First-principles data

crystal, space group, theory, magnetization M [Bohr magnetons per atom]
rubidium disilicate (Rb₂Si₂O₅), No. 72, r2SCAN, 0.00
niobium dioxide (NbO₂), No. 14, r2SCAN, 0.00
Co₃Al₂Ge₄, No. 164, r2SCAN, 0.00
triclinic magnesium pyroborate, -, HSE06, 0.00
Ag₂BeHfTe₄, No. 111, HSE06, 0.00
ZnAlGe₂Te₅, No. 156, r2SCAN+rVV10, 0.00
Nb3Rh, P4/mmm, r2SCAN, 0.00
KBaCrO3I, P4/nmm, r2SCAN+rVV10, 0.00